Simulation summary

Compound & Symmetry & Case & Method & Remark & Energy of substitution [eV] \\
\hline
La2Pd4AgSb3 & C222 & As substituting for Sb (5-fold site), 1 in 9 & GGA-PBEsol & - & -0.14 \\
Ta-Ni-Ga compound TaNi$_{6}$Ga & No. 123 & niobium-on-tantalum substitution, 1/4 substitution & HSE06 hybrid DFT & - & 0.38 \\
InAl$_{2}$As$_{2}$Sb & No. 156 & sulfur-on-arsenic substitution (site 3 of 4), 1/12 substitution & BEEF-vdW & doubtful: it includes the strain energy of another functional's geometry & 0.22 \\
Pd5Sn & R32 & Au substituting for Pd (next to 10 Pd and 2 Sn), 1 in 20 & HSE06 hybrid DFT & - & 0.15 \\
Zr-Ni-Cu-Al compound ZrNiCuAl & No. 164 & mercury-on-aluminum substitution (next to 6 Ni), 1/8 substitution & HSE06 hybrid DFT & - & 1.74 \\
chalcopyrite cadmium silicon arsenide & No. 122 & selenium-on-arsenic substitution, 1/16 substitution & r2SCAN meta-GGA & - & 0.59 \\
Ni-Ag-Al compound Ni$_{3}$AgAl$_{4}$ & No. 123 & cobalt-on-nickel substitution (site 1 of 2), 1/12 substitution & SevenNet-l3i5 (machine-learned potential) & - & -0.05 \\
Ti$_{2}$CSi MAX phase & - & gallium-on-silicon substitution, 1/8 substitution & r2SCAN meta-GGA & - & 0.04 \\